1. (101) face of α-cristobalite (SiO₂) bearing 4.9 single silanols (≡Si–OH) per square nanometre, reaction O-SiH2Me* + H2O → O-SiHMe(OH)* + H2 (co-reactant's ligand exchange; following O-H* + SiH3Me → O-SiH2Me* + H2; the grafted Si is bonded to one O of the surface), cell area 1.63 nm²: r²SCAN+rVV10 (remark: this method missed its lab check on barriers) activation energy Ea measured from the adsorbed state 1.25 eV, energy of the transition state with respect to the infinitely separated reactants 0.54 eV, back-reaction barrier from the surface-bound products 2.07 eV
2. Ge(111) surface with each topmost Ge atom bonded to one H atom, etch step (*Ge)GeH3 + HF(g) + H2O(g) → *GeH + GeH3F(g) + H2O(g) (HF breaking the last Ge-Ge back bond, with H2O as the proton's relay), cell area 1.25 nm²: HSE06-D3(BJ)//r²SCAN+rVV10 with a ωB97M-V cluster correction (remark: r2SCAN+rVV10 missed its lab check on barriers) Ea (from the adsorbed state) 1.72 eV, ETS (relative to separated reactants) 1.08 eV, energy barrier for the back reaction from the adsorbed product complex 1.48 eV